Computed values

Task: estimate the r2SCAN result for the (21-30) surface of NiZn2 (P-62m) (no spin).
Answer: surface energy γ 1.42 J/m²